r2SCAN-L run on PtAg2Ti (No. 123) finished: DOS near E_F (about ±0.2 eV) = 0.817 states/eV per atom, avg. Fermi velocity v_F = 3.549 10⁵ m/s, spin polarisation in the vicinity of the Fermi level = 38.77 %, largest local magnetic moment (spin contribution) = 0.943 μB
DFT (LDA) run on RbScTe2 (P63/mmc) finished: heat of formation = -1.33 eV per atom
MACE-MPA-0 (machine-learned potential) run on Al2VCr2N5 (R3m) finished: modulus of rigidity (Hill average) = 99.10 GPa, Young's modulus E in the Hill approximation = 252.5 GPa, C11 = 291.6 GPa, C12 = 111.6 GPa, C13 = 125.8 GPa, C33 = 383.9 GPa
DFT-HSE06 run on Si13C (No. 44), pressure: 5 GPa finished: calculated smallest direct gap = 0.302 eV
DFT-HSE06 run on AuZnAs (P-43m) (remark: doubtful: it includes the strain energy of another functional's geometry) finished: total-energy difference E − E(ordered F-43m) = 65.43 meV/atom
BLYP run on KCN (No. 160), pressure: 20 GPa (remark: doubtful) finished: hole eff. mass (directional harmonic avg.) = 2.598 m_e
rMS-RPBEl run on Al3Au2 (No. 164) finished: DOS near E_F (about ±0.2 eV) = 0.279 states/eV per atom
DFT-PBEsol run on CdMg3Se2Te2 (R3m) finished: heat of formation = -0.85 eV per atom